Computed values

Crystal; Space group; System; Functional; Remark; Result
amorphous In-Ga-Zn-O (In:Ga:Zn = 3:1:2); -; O atom (neighbours Ga at 1.82 Å (which has 4 O), Ga at 1.84 Å (4 O), In at 2.27 Å (6 O)), no defects, quench #4, broadening = 1 eV, energy calibrated to expt. ZnO peak; LAK with a full core hole on r2SCAN geometries; "such values missed their lab check; a learned potential made the glass"; "rising-edge energy at 0.25 Mb in the O K-edge absorption spectrum 532.48 eV; centroid energy of the O K-edge absorption spectrum between 528 and 548 eV 538.54 eV; oxygen K-edge absorption peak energy (1st of 2 peaks) 534.4 eV; O K-edge NEXAFS peak energy (2nd peak out of 2) 542.6 eV"
non-crystalline Si2N2O; -; one H2O molecule, solute at rest in its lowest-energy site in one amorphous cell, centred 2.37 Å from the nearest atom of the solute-free host, minimum solute–host separation r(H–O) = 1.72 Å; r2SCAN+rVV10; "a learned potential made the glass; for the intact gas, which may also react with the glass"; "7th highest harmonic vibrational wavenumber of the guest in the rigid glass 330 cm-1; 8th highest harmonic vibrational wavenumber of the guest in the rigid glass 240 cm-1; 9th highest harmonic vibrational wavenumber of the guest in the rigid glass 210 cm-1"
low-density a-InGaZnO4 (ρ = 4.75 g/cm³); -; "Zn atom (neighbours O at 1.87, 1.90 and 1.95 Å; nearest metal Ga at 3.21 Å), melt-quench model no. 4, without defects"; HSE06 ΔSCF on r2SCAN geometries; "not checked against measurements; a learned potential made the glass"; Zn 2p XPS binding energy shift vs. the mean over Zn atoms in the defect-free film 0.46 eV
aqueous cleavage of the Si-O bond of Si(CH3)3-OSi(OH)3 (a cluster model of a silylated oxide or low-k film) by acid hydrolysis with H3O⁺; -; 3 more waters included explicitly, 1 mol dm⁻³ etchant, proceeds directly with no adduct; ωB97M-V/C-PCM//B3LYP-D4; "this method missed its lab check; the change with temperature is unreliable; probably too high, as the hydronium must stay beside the bond"; "base-10 logarithm of the per-bond Eyring rate in s⁻¹ at 80 °C and an etchant concentration of 1 mol L⁻¹ -2.4; base-10 logarithm of the per-bond Eyring rate in s⁻¹ at 160 °C and an etchant concentration of 1 mol L⁻¹ -1.3"
zinc-blende AlAs; F-43m; interstitial Cr; DD-RSH-CAM; "a lower state may be missing; a further charge may be stable; this method missed its lab check"; lowest stable net charge 0.00 e
amorphous In-Ga-Zn-O (In:Ga:Zn = 4:2:3); -; "In atom (with a share of the trapped electrons; neighbours O at 2.12, 2.24, 2.30, 2.47 and 2.52 Å; nearest metal In at 3.07 Å; 2.64 Å from the defect) at interstitial H (charge -1; as a hydroxyl; nearest metals In at 2.3 Å, Zn at 2.5 Å, In at 2.6 Å, Zn at 2.8 Å and In at 2.9 Å)"; LAK ΔSCF on r2SCAN geometries; "not checked against measurements; a learned potential made the glass; metals trap two of the electrons, and in HSE06 such forms are almost never as stable as charge +1; includes a lasting rearrangement of the glass; without the cell's charged background, about 0.2 eV higher per unit of positive charge"; In 3d XPS binding energy shift vs. the mean over In atoms in the defect-free film -0.18 eV
COH* → OH* + C* on Si/Ti-terminated Ti5Si3(0001); -; -; RPBE//rev-vdW-DF2; "not checked against measurements; the program warned about an electronic state; its magnetic state may differ from rev-vdW-DF2's"; reaction energy E_rxn, non-interacting separate adsorbates -1.96 eV
Y_Hf–V_O pair at the 180° (010) DW in polar o-phase Hf0.5Zr0.5O2 (Pca2_1); -; Pbca-type DW (tetragonal-mode reversal, no polar-layer shift), alternating (001) cation planes, charge state +1, complex at (0, 0, 0) and (0.25, -0.25, -0.25) of the nonpolar parent, 3-coordinate O site, 53 Å² of DW per complex, DW migration with O crossing the cation plane; r2SCAN+rVV10; not checked against measurements; domain-wall motion barrier without the defect, for the same wall area 0.743 eV
4H-SiC(0001), with one H on each top Si atom, after adsorbing 24.4 O per nm²; -; 0.98 nm² cell; r2SCAN+rVV10; "a rebuilt layer, which a real surface needn't reach; on the hexagonally stacked one of this polytype's two terraces"; "Bader charge averaged over added oxygen atoms that each bind 2 Si and sit over 0.6 Å below one or more of those -1.68 e; avg. O-Si bond length (added O bonded to 2 Si, ≥1 of them over 0.6 Å above it) 1.629 Å"
non-crystalline HfO2 with 6.7 surface OH groups per square nanometer; -; inhibitor layer of butylamine (bound by BuNH2 + OH* → C4H10N* + H2O), supercell area of 1.19 nm²; optB88-vdW//r2SCAN+rVV10; "r2SCAN+rVV10 missed its lab check on layers' densities and losses; one patch of a glass that a learned potential made; the full layer is unfavourable at 200 °C and 100 Pa"; "coverage-dependent reaction energy per added molecule (3.3 to 4.2 molecules per nm²) 0.26 eV; coverage-dependent reaction energy per added molecule (4.2 to 5 molecules per nm²) 0.93 eV"
reaction Zr(CH3)* → Zr* + CH3* on Si-terminated ZrSi2(021) (axes c < a < b); -; -; rev-vdW-DF2; "this method missed its lab check; an earlier saddle may be higher"; activation energy from the adsorbed reactant 0.17 eV
[Ni(H2O)6]²⁺ + C7H5O2⁻ = [Ni(C7H5O2)(H2O)5]⁺ + H2O (aqueous); -; ligand, in any protonation state: benzoate; r2SCAN-D4/SMD//B3LYP-D4 with no outer waters; "the same calculation in ωB97M-V/SMD missed its lab check; the method's mean absolute error on like measurements is 8.8 log units"; log10 of the stability constant at 25 °C 9.0
an O vacancy near the interface of amorphous Al2O3 on amorphous InGa3Zn2O8; -; 4.9 Å into the amorphous InGa3Zn2O8 from interface 1; HISS; "one site in one model; a metastable level in HSE06; the glass itself may hold the carrier; the same calculation in HSE06 missed its lab check"; +1/0 trap level above the valence band edge of amorphous InGa3Zn2O8 3.31 eV
amorphous Si3N4, surface groups: 4.3 NH2/nm² + 4.3 NH/nm²; -; "dicarbonyl(methylcyclopentadienyl)(nitrosyl)molybdenum adsorbed on a full inhibitor layer of acetic acid (bound by AcOH + NH2* → C2H3O2* + NH3; 4.3 per nm²), surface cell area 1.16 nm², p = 10 Pa"; transition-state theory on HSE06-D3(BJ)//r2SCAN+rVV10; "not checked against measurements; one patch of a glass that a learned potential made; the slab has a lower form; with estimated vibrations"; lg θeq for molecular adsorption at 250 °C, with no reactions considered -6.4
gaseous Ni(CO)2(PH3)⁻; -; doublet, anion of: dicarbonyl(phosphine)nickel; ωB97X-D3(BJ); -; zero point energy (ZPE) 1.150 eV
polar orthorhombic Hf0.5Zr0.5O2 (space group 29) with cation-site Be at 3.12% and compensating O vacancies on 1.56% of the O sublattice; -; (111) film, -2% biaxial strain, Zr16Hf15BeO63 SQS cell, single domain, axis 1 = long axis, axis 3 ∥ P (fluorite reference); LDA; not checked against measurements; substrate-clamped piezoelectric constant d33,f in the out-of-plane direction -2.74 pm/V